[DFT-LDA] Mg3Dy (space group Fm-3m) (remark: not the ground state; doubtful: the run may have ended in a false, metastable or unconverged electronic or spin state): DOS within ~0.2 eV of E_F = 4.681 states/eV per atom, average v_F = 0.613 10⁵ m/s, degree of spin polarisation around E_F = -92.13 %
[r²SCAN] SrCu2GeSb2 (space group P-3m1): DOS within ~0.2 eV of E_F = 0.102 states/eV per atom, Hill shear modulus = 16.09 GPa, VRH Young's modulus = 44.20 GPa, c11 = 99.66 GPa, c12 = 63.22 GPa, c13 = 41.34 GPa
[LAK] Be1 Hg2 Pb1 Te4 (space group R3m): effective mass of electrons = 0.40 m_0
[MACE-MPA-0 (machine-learned potential)] Ca2Ni6SiC (space group R-3m): Hill shear modulus = 46.47 GPa, VRH Young's modulus = 122.8 GPa, c11 = 174.8 GPa, c12 = 79.13 GPa, c13 = 91.07 GPa, c33 = 156.7 GPa
[SevenNet-l3i5+D3(BJ) (machine-learned potential)] Br3 C1 F3 Ge1 (space group C2/m): mean atomic volume = 25 Å3/atom
[optB88-vdW] Mo1 Nb2 O6 (space group P3̄1m), P-31m order with 33% unlike pairs (remark: doubtful: it includes the strain energy of another functional's geometry): formation energy from the elements = -2.7 eV per atom
[vdW-DF-cx] I2 Sr2 Te1 (space group R3̄m) (remark: without LO-TO splitting): maximum zone-center phonon frequency (no LO-TO splitting) = 160 1/cm
[GGA-PBEsol] cubic KTaO₃, +0.75% shear strain between [110] and [001]: ΔE vs. the undeformed cell = 0.224 meV per atom, shear component of the stress tensor = 0.746 GPa